DFT results

Calculations on the gas-phase dissociation Mo(NH2)⁻ → Mo + NH2⁻ with ωB97M-V//ωB97X-D3(BJ) (remark: not checked against measurements) yield a dissociation energy D_0 of 2.69 eV. Calculations on the unimolecular decomposition WClBr₂⁻ → Cl + WBr₂⁻ in vacuum with ωB97M-V//ωB97X-D3(BJ) (remark: not checked against measurements; a ground state's spin is unsure) yield a dissociation energy D_0 of 4.47 eV. With ωB97M-V//ωB97X-D3(BJ), we obtain for the gas-phase dissociation Si(O)MeF⁻ → SiMeF⁻ + O (remark: not checked against measurements) a dissociation energy D_0 of 6.55 eV. With ωB97M-V//ωB97X-D3(BJ), we obtain for the gas-phase dissociation RuCpH⁺ → RuH + Cp⁺ (remark: not checked against measurements; unsure, as CCSD(T) disagrees) a dissociation energy D_0 of 4.96 eV. With ωB97M-V//ωB97X-D3(BJ), we obtain for the gas-phase dissociation MnMe(CO)4⁺ → Mn(CO)4⁺ + CH3 (remark: not checked against measurements; far from the other functionals; a ground state's spin is unsure) a dissociation energy D_0 of 1.24 eV. Calculations on the gas-phase dissociation GaCl(OiPr)⁺ → GaCl⁺ + OiPr with ωB97M-V//ωB97X-D3(BJ) (remark: not checked against measurements; the ion is at best metastable) yield a dissociation energy D_0 of 3.94 eV. Calculations on HfO(OH)⁻(g) → Hf(OH)(g) + O⁻(g) with ωB97M-V//ωB97X-D3(BJ) (remark: not checked against measurements) yield a dissociation energy D_0 of 7.29 eV. With ωB97M-V//ωB97X-D3(BJ), we obtain for the reaction CoF$_{2}$Cl⁺(g) → CoF$_{2}$⁺(g) + Cl(g) (remark: not checked against measurements; a ground state's spin is unsure) a dissociation energy D_0 of 1.22 eV. Calculations on the gas-phase dissociation TaCl3Br2⁺ (rearranged) → TaCl3Br⁺ + Br with ωB97M-V//ωB97X-D3(BJ) (remark: not checked against measurements) yield a dissociation energy D_0 of 0.43 eV. Calculations on the gas-phase dissociation GeCl2(thf)⁻ (in loosely held pieces) → GeCl(thf)⁻ (as loosely held pieces) + Cl (thf: tetrahydrofuran) with ωB97M-V//ωB97X-D3(BJ) (remark: not checked against measurements) yield a dissociation energy D_0 of 4.28 eV. With ωB97M-V//ωB97X-D3(BJ), we obtain for H atom loss from the rearranged gas-phase InHF$_{2}$⁺ ion to give InF$_{2}$⁺ (remark: not checked against measurements) a dissociation energy D_0 of 3.01 eV. Calculations on the gas-phase dissociation MoCl3(OEt)⁻ → MoCl3⁻ + OEt with ωB97M-V//ωB97X-D3(BJ) (remark: not checked against measurements; a structure keeps a stray imaginary mode) yield a dissociation energy D_0 of 3.17 eV.